| compound | case | theory | remark | Co 2p3/2 chemical shift referenced to the substrate's own Co 2p3/2 line [eV] |
|---|---|---|---|---|
| bare (0001)-oriented cobalt surface | surface Co atom (bonded to 9 Co, and to C and O of the adsorbate; level with the adsorbate-free surface's top heavy atom; one of 3 alike) beside intact adsorbed Mo(CO)6, coverage = 1.19/nm2 | PBEsol ΔSCF on r2SCAN+rVV10 geometries | its lab check passed, but had no case like this; at best metastable, as a reacted form is lower; about the mean of a spin-split line | -0.08 |